Simulation summary

| Compound | Symmetry | Case | Theory | Remark | Result |
|---|---|---|---|---|---|
| wurtzite-type ZnO with calcium substituted on 25% of the cation sites | - | (0001) film, +1% biaxial strain, one Zn36Ca12O48 SQS | r2SCAN+rVV10 | not checked against measurements | basal-plane static dielectric constant at fixed strain 8.50; static relative permittivity εr along c at constant strain 10.77 |
| single gas-phase pair of neutral Ni and Mo atoms | - | lowest state found, V(r)/(Z_1Z_2e²/4πε_0r) | scalar-relativistic r2SCAN | not checked against measurements | interatomic screening function at 1.2 Å separation 0.00275; interatomic screening function at 1.3 Å separation 0.00176; interatomic screening function at 1.4 Å separation 0.00109; interatomic screening function at 1.5 Å separation 0.000637; interatomic screening function at 1.6 Å separation 0.000338; interatomic screening function at 1.8 Å separation 1.2e-05 |
| the reaction cyclo[C(CHCH2)CHCHCHCH]* → cyclo[C(CCH2)CHCHCHCH]* + H* on Ru/Si-terminated CsCl-type RuSi(110) | - | - | optB88-vdW//rev-vdW-DF2 | not checked against measurements | energy change of the surface reaction, each species adsorbed on its own 0.56 eV |
| the gas-phase reaction SiH3(OiPr) → SiH4 + Me2CO | - | - | r2SCAN-D4//PBE0-D3(BJ) | not checked against measurements | enthalpy of activation, ΔH‡, at T = 298 K for one step 261.7 kJ mol⁻¹ |
| buckled-dimer Si0.5Ge0.5(100)p(2×2) surface without adsorbates | - | surface Si atom (bonded to Si and 2 Ge; 0.9 Å below the surface's top heavy atom; one of 2 alike) | r2SCAN on r2SCAN+rVV10 geometries | one random arrangement of the alloy | atoms-in-molecules (AIM) charge on Si in the ground state 0.05 e |
| Si(001) surface covered with SiO2 | - | Si dangling bond (backed by three Si, a centre of the Pb family) near the interface, located in Si, interface 1 at a distance of 1.0 Å | TASK | one site in one model; the same calculation in HSE06 failed its lab check | effective Hubbard correlation energy U of the defect at charge 0 1.01 eV |
| a-HfO2 surface, F surface density 6.7 nm⁻² | - | top Hf atom (originally bonded to 5 F and 1 O) carrying 4 CH3 (the surface has 4 F fewer), lateral cell area of 1.19 nm² | r2SCAN+rVV10 | a state may be metastable; one patch of a glass that a learned potential made; the surface is metastable, as it has a lower form | Bader charge of the Hf atom 2.48 e; sum of the Bader charges of the ligands -2.29 e; outward movement of the Hf atom -0.09 Å; shortest bond length between the Hf atom and the surface 1.97 Å; number of remaining Hf–surface bonds 3 |
| amorphous InGaZnO4 of low density (5.53 g/cm³) | - | O atom (bonded to 1 In, 1 Ga and 2 Zn; 3.74 Å from the defect) at interstitial H (charge -1; as H on metal; nearest metals Zn at 1.7 Å, Ga at 1.8 Å, Zn at 2.2 Å, Ga at 2.9 Å and Ga at 3.1 Å) | HSE06 on r2SCAN geometries | such values missed their lab check; a learned potential made the glass; usually not the lowest form at this charge | ¹⁷O C_Q 2.42 MHz |
| HN(CH3)2 on Al/Rh-terminated RhAl(110) | - | - | detailed balance with unit sticking on optB88-vdW//rev-vdW-DF2 | the same calculation in rev-vdW-DF2 missed its lab check on binding energies | log10 k_des(200 °C) in s⁻¹ 5.3; log10 k_des(300 °C) in s⁻¹ 7.2; log10 k_des(400 °C) in s⁻¹ 8.6 |
| cerium-doped tetragonal-phase HfO2 (P42/nmc), doping level 37.5% of cation sites | - | σ = 0, single SQS configuration, Hf20Ce12O64 | HSE06 on r2SCAN+rVV10 geometries | not checked against measurements; the tetragonal cell is distorted, and is tetragonal only on average | theoretical Eg (counting any defect levels) 3.7 eV |
| Ir | Fm-3m | Bi on Ir's site at the top of the slip by 1/6[11-2] on (111) | r2SCAN | - | Bader charge of Bi at the site nearest the fault plane 0.91 e; nearest-neighbour distance of Bi at the site closest to the fault plane 2.74 Å; net atomic charge of Bi from Bader analysis, far from the fault 0.94 e; nearest-neighbor distance of Bi far from the fault 2.78 Å; relaxation volume Ω_rel in the bulk-like region distant from the fault 8.3 Å^3 |
| surface reaction Al(CH3)3Br_ads → Al(CH3)3_ads + Br_ads on Al3Sc(111), Al/Sc termination | - | - | harmonic transition-state theory on RPBE//rev-vdW-DF2 | an adsorbate has partly split | log10 k_fwd (s⁻¹) at 200 °C 11.3; log10 k_fwd (s⁻¹) at 300 °C 11.5; log10 k_fwd (s⁻¹) at 400 °C 11.6 |